DFT results

Within hybrid DFT (HSE06), Co at the Y position (Co_Y) in YAG (Y3Al5O12) is found to have a distance from the Co atom to its nearest neighbour, O (charge +2) of 1.94 Å, a displacement of the Co atom from the lattice site (charge +2) of 0.67 Å, a distance from the Co atom to its nearest neighbour, O (charge +1) of 2.00 Å, a displacement of the Co atom from the lattice site (charge +1) of 0.54 Å, a distance from the Co atom to its nearest neighbour, O (charge 0) of 2.04 Å and a displacement of the Co atom from the lattice site (charge 0) of 0.43 Å.
Within DFT (r2SCAN), Co at an interstitial site (Co_i) in rhombohedral Pb2ZrTiO6 (R3m, No. 160) (remark: this charge state isn't settled) is found to have a distance from the Co atom to its nearest neighbour, O (charge +7) of 1.76 Å, a distance from the Co atom to its nearest neighbour, O (charge +5) of 1.80 Å, a distance from the Co atom to its nearest neighbour, O (charge +3) of 1.85 Å, a distance from the Co atom to its nearest neighbour, O (charge +2) of 1.93 Å, a distance from the Co atom to its nearest neighbour, O (charge +1) of 2.07 Å and a distance from the Co atom to its nearest neighbour, O (charge 0) of 2.05 Å.
Interstitial Co in HfSiO4 (I41/amd) was studied in DFT (r2SCAN), where its distance from the Co atom to its nearest neighbour, O (charge +3) equals 1.88 Å, its distance from the Co atom to its nearest neighbour, O (charge +1) equals 1.97 Å, its distance from the Co atom to its nearest neighbour, O (charge 0) equals 1.91 Å, its distance from the Co atom to its nearest neighbour, O (charge -1) equals 1.90 Å and its distance from the Co atom to its nearest neighbour, O (charge -3) equals 1.93 Å.